DFT results

We ran r2SCAN meta-GGA on MgTa2Be3 (space group #194) and found that its largest atomic moment is 0.22 μB, its magnetisation is 0.10 T, its size of the spin polarisation at Fermi level is 8 % and its lead of parallel spins over the best other order is 7.7 meV per magnetic atom.
When Lu2TiAl3 (space group #166) is calculated with r2SCAN meta-GGA, the formation energy is -0.48 eV/atom.
We ran r2SCAN meta-GGA on CsCl-type lithium auride and found that its net magnetic moment is 0.00 μB/atom.
When LaYAg2Te4 (space group #164) is calculated with r2SCAN+rVV10, the density is 6.69 g/cm³, the energy above competing phases is 56 meV/atom and the cohesive energy is 4.22 eV/atom.